{"compound": "non-crystalline SiO2 with 4.1 surface OH groups per square nanometer", "system": "reaction C4H12NOSi* + H* → C4H13NOSi at a full inhibitor layer of bis(dimethylamino)dimethylsilane (bound by SiMe2(NMe2)2 + H* → SiC4H12N* + C2H7N; 2.1 per nm²), 1.45 nm² surface unit cell", "method": "transition-state theory on ωB97M-V//r²SCAN+rVV10", "remark": "r2SCAN+rVV10 missed its lab check on layers' densities and losses; a lower path may exist; one patch of a glass that a learned potential made; the products lie above the transition state; the slab has a lower form", "kB T² d ln k_fwd/dT at 250 °C [eV]": 1.70, "log10 of the forward rate coefficient in s⁻¹ at 250 °C": -3.5}
{"compound": "non-crystalline HfO2 with 6.7 surface OH groups per square nanometer", "system": "reaction C5HF6O2* + H* → Hhfac at a full inhibitor layer of hexafluoroacetylacetone (enol) (bound by Hhfac + OH* → C5HO2F6* + H2O; 2.5 per nm²), 1.19 nm² surface unit cell", "method": "transition-state theory on optB88-vdW//r²SCAN+rVV10", "remark": "r2SCAN+rVV10 missed its lab check on layers' densities and losses; one patch of a glass that a learned potential made", "kB T² d ln k_fwd/dT at 250 °C [eV]": 1.59, "log10 of the forward rate coefficient in s⁻¹ at 250 °C": -2.0, "log10 of the backward rate constant (s⁻¹) at 250 °C": 12.8, "Arrhenius activation energy of the gaseous product's desorption step, 250 °C [eV]": 0.74, "lg(k_des/s⁻¹) for gaseous product desorption, T = 250 °C": 11.8}
{"compound": "non-crystalline Ta2O5 with 4.7 surface OH groups per square nanometer", "system": "reaction C4H12NOSi* + H* → C4H13NOSi at a full inhibitor layer of bis(dimethylamino)dimethylsilane (bound by SiMe2(NMe2)2 + H* → SiC4H12N* + C2H7N; 3.1 per nm²), 1.27 nm² surface unit cell", "method": "transition-state theory on HSE06-D3(BJ)//r²SCAN+rVV10", "remark": "r2SCAN+rVV10 missed its lab check on layers' densities and losses; one patch of a glass that a learned potential made; the slab has a lower form", "kB T² d ln k_fwd/dT at 250 °C [eV]": 0.54, "log10 of the forward rate coefficient in s⁻¹ at 250 °C": 8.0, "log10 of the backward rate constant (s⁻¹) at 250 °C": 12.8, "Arrhenius activation energy of the gaseous product's desorption step, 250 °C [eV]": 1.57, "lg(k_des/s⁻¹) for gaseous product desorption, T = 250 °C": 4.6}
{"compound": "amorphous Al2O3 with 7.2 OH per nm²", "system": "reaction triazole* → triazole at a full inhibitor layer of 1,2,4-triazole (bound by triazole + OH* → C2H2N3* + H2O; 2.7 per nm²), 1.11 nm² cell", "method": "transition-state theory on HSE06-D3(BJ)//r²SCAN+rVV10", "remark": "r2SCAN+rVV10 missed its lab check on layers' densities and losses; one patch of a glass that a learned potential made; the saddle may be that of another motion; the slab has a lower form", "kB T² d ln k_fwd/dT at 250 °C [eV]": 0.75, "log10 of the forward rate coefficient in s⁻¹ at 250 °C": 6.5, "log10 of the backward rate constant (s⁻¹) at 250 °C": 11.0}
{"compound": "pristine Cu(111)", "system": "reaction CH3O3S* → CH3O2S* + O* at a full inhibitor layer of methanesulfonic acid (bound by MeSO3H → CH3SO3* + ½ H2; 5.4 per nm²), 1.48 nm² surface unit cell", "method": "transition-state theory on optB88-vdW//r²SCAN+rVV10", "remark": "r2SCAN+rVV10 missed its lab check on layers' densities and losses; other bonds change too; the initial surface has a lower form", "kB T² d ln k_fwd/dT at 250 °C [eV]": 1.42, "log10 of the forward rate coefficient in s⁻¹ at 250 °C": -0.3, "log10 of the site-normalized forward reaction rate in s⁻¹ at 250 °C, treating the reaction as irreversible": -0.3}
{"compound": "Cu2O(100) surface bearing 5.6 bridging OH groups per nm², representing the native oxide of copper", "system": "reaction C6H6N* + H* → aniline at a full inhibitor layer of aniline (bound by aniline + OH* → C6H6N* + H2O; 4.2 per nm²), 1.43 nm² surface unit cell", "method": "transition-state theory on optB88-vdW//r²SCAN+rVV10", "remark": "r2SCAN+rVV10 missed its lab check on layers' densities and losses; a higher saddle may lie on the way", "kB T² d ln k_fwd/dT at 250 °C [eV]": 1.29, "log10 of the forward rate coefficient in s⁻¹ at 250 °C": 0.6}
{"compound": "pristine Ru(0001)", "system": "reaction C6H13S* → C6H12 + SH* at a full inhibitor layer of hexanethiol (bound by HexSH → C6H13S* + ½ H2; 5.7 per nm²), 1.57 nm² surface unit cell", "method": "transition-state theory on r²SCAN+rVV10", "remark": "this method missed its lab check on layers' densities and losses; a lower path may exist; with estimated vibrations", "kB T² d ln k_fwd/dT at 250 °C [eV]": 1.65, "log10 of the forward pre-exponential factor (in s⁻¹) at 250 °C": 13.2, "log10 of the forward rate coefficient in s⁻¹ at 250 °C": -2.7, "log10 of the backward rate constant (s⁻¹) at 250 °C": 10.0}
{"compound": "pristine Mo(110)", "system": "reaction C2H5S* → C2H5* + S* at a full inhibitor layer of ethanethiol (bound by EtSH → C2H5S* + ½ H2; 5.9 per nm²), 1.54 nm² surface unit cell", "method": "transition-state theory on rev-vdW-DF2//r²SCAN+rVV10", "remark": "r2SCAN+rVV10 missed its lab check on layers' densities and losses", "kB T² d ln k_fwd/dT at 250 °C [eV]": 0.57, "log10 of the forward rate coefficient in s⁻¹ at 250 °C": 7.8, "log10 of the site-normalized forward reaction rate in s⁻¹ at 250 °C, treating the reaction as irreversible": 7.8}
{"compound": "pristine W(110)", "system": "reaction C3H7Si* → C3H7* + Si* at a full inhibitor layer of trichloro(propyl)silane (bound by Si(nPr)Cl3 → SiC3H7* + 3 Cl*; 1.3 per nm²), 1.48 nm² surface unit cell", "method": "transition-state theory on r²SCAN+rVV10", "remark": "this method missed its lab check on layers' densities and losses", "kB T² d ln k_fwd/dT at 250 °C [eV]": 1.54, "log10 of the forward pre-exponential factor (in s⁻¹) at 250 °C": 13.3, "log10 of the forward rate coefficient in s⁻¹ at 250 °C": -1.5, "log10 of the site-normalized forward reaction rate in s⁻¹ at 250 °C, treating the reaction as irreversible": -1.5}
{"compound": "amorphous TiO2 with 4.1 OH per nm²", "system": "reaction C2H5O* → C2H4 + O* + H* at a full inhibitor layer of ethanol (bound by EtOH + OH* → C2H5O* + H2O; 4.1 per nm²), 1.46 nm² cell", "method": "transition-state theory on r²SCAN+rVV10", "remark": "this method missed its lab check on layers' densities and losses; one patch of a glass that a learned potential made", "kB T² d ln k_fwd/dT at 250 °C [eV]": 1.46, "log10 of the forward pre-exponential factor (in s⁻¹) at 250 °C": 12.3, "log10 of the forward rate coefficient in s⁻¹ at 250 °C": -1.8, "log10 of the backward rate constant (s⁻¹) at 250 °C": -1.0, "Arrhenius activation energy of the gaseous product's desorption step, 250 °C [eV]": 0.35, "log10 of the pre-exponential of the product desorption step in s⁻¹ at 250 °C": 15.0}
{"compound": "amorphous Si3N4 with 4.3 NH2 and 4.3 NH per nm²", "system": "reaction C7H5O2* + H* → PhCOOH at a full inhibitor layer of benzoic acid (bound by PhCOOH + NH2* → C7H5O2* + NH3; 4.3 per nm²), 1.16 nm² cell", "method": "transition-state theory on optB88-vdW//r²SCAN+rVV10", "remark": "r2SCAN+rVV10 missed its lab check on layers' densities and losses; its edge-sharing tetrahedra may be unusually reactive; one patch of a glass that a learned potential made; the saddle may be that of another motion; the slab has a lower form", "kB T² d ln k_fwd/dT at 250 °C [eV]": 2.33, "log10 of the forward rate coefficient in s⁻¹ at 250 °C": -8.6}
{"compound": "m-ZrO2(-111) hydroxylated with 4.5 bridging OH nm⁻²", "system": "reaction C2H5O* → C2H4 + O* + H* at a full inhibitor layer of ethanol (bound by EtOH + OH* → C2H5O* + H2O; 4.5 per nm²), 1.33 nm² surface unit cell", "method": "transition-state theory on HSE06-D3(BJ)//r²SCAN+rVV10", "remark": "r2SCAN+rVV10 missed its lab check on layers' densities and losses", "kB T² d ln k_fwd/dT at 250 °C [eV]": 1.65, "log10 of the forward rate coefficient in s⁻¹ at 250 °C": -3.1, "log10 of the backward rate constant (s⁻¹) at 250 °C": 4.6, "Arrhenius activation energy of the gaseous product's desorption step, 250 °C [eV]": 0.32, "lg(k_des/s⁻¹) for gaseous product desorption, T = 250 °C": 12.6}